Simulation summary

fluorinated m-HfO<sub>2</sub>(001) with 7.6 bridging F/nm², F atom (bonded to Si, and to Hf of the surface; one of 2 alike) of intact adsorbed SiF4, at a coverage of 0.95/nm² by r2SCAN ΔSCF on r2SCAN+rVV10 geometries (remark: not checked against measurements; one of several forms of this termination; the surface is metastable, as it has a lower form; at best metastable, as a reacted form is lower) → F 1s binding energy minus that of F bonded to Si in gaseous SiF<sub>4</sub> -3.11 eV, F 1s BE shift, initial-state part (reference: F bonded to Si in gas-phase SiF<sub>4</sub>) -0.85 eV, final-state contribution to the F 1s core-level shift relative to F bonded to Si in gas-phase SiF<sub>4</sub> -2.26 eV